Simulation summary

2H-MoS<sub>2</sub>, Se<sub>S</sub>, 2H polytype, at the measured lattice, charge 0 by r2SCAN (remark: such values missed their lab check, which had only other elements) => Mo 3d core-electron binding energy shift ΔCEBE referenced to defect-free bulk (initial-state model, mean of 3 atoms at a distance of 2.5 Å from the defect centre) -0.06 eV, S 2p core-electron binding energy shift ΔCEBE referenced to defect-free bulk (initial-state model, mean of 7 atoms at a distance of 3.2 Å from the defect centre) 0.00 eV, S 2p core-electron binding energy shift ΔCEBE referenced to defect-free bulk (initial-state model, mean of 3 atoms at a distance of 3.4 Å from the defect centre) 0.02 eV, Mo 3d core-electron binding energy shift ΔCEBE referenced to defect-free bulk (initial-state model, mean of 2 atoms at a distance of 4.0 Å from the defect centre) -0.01 eV, S 2p core-electron binding energy shift ΔCEBE referenced to defect-free bulk (initial-state model, mean of 2 atoms at a distance of 4.6 Å from the defect centre) -0.02 eV